Compound  Symmetry  Theory  Harmonic mean of the directional hole effective masses [m₀]
Ba2Ga2TaNbO10  P-1  r2SCAN+D3(BJ)  2.470